{"formula": "Si(100)-(2×1):H with one H per dimer Si", "case": "ordered monolayer of the alkene C8H7F9 (Si-H* + R-CH=CH2 → Si-CH2CH2R*, R = 1H,1H,2H,2H-perfluorohexyl), grafting density 3.38 molecules/nm², 2 per simulation cell", "xc": "optB88-vdW on rev-vdW-DF2 geometries", "remark": "not checked against measurements", "ΔE_rxn per molecule (vs uncoated surface + gas, negative if favourable) [eV]": -2.16}